First-principles data

Task: estimate the r2SCAN meta-GGA result for Si substituting for Ru at the Σ5 (310)[001] symmetric tilt grain boundary in CsCl-type RuAl (most stable site, one solute atom per 0.84 nm²).
Answer: distance between the silicon solute and its closest ruthenium neighbor 2.30 angstrom, distance between the silicon solute and its closest aluminum neighbor 2.45 angstrom, QTAIM charge of the Si solute 0.19 e and Voronoi volume VV of solute Si 14.6 Å^3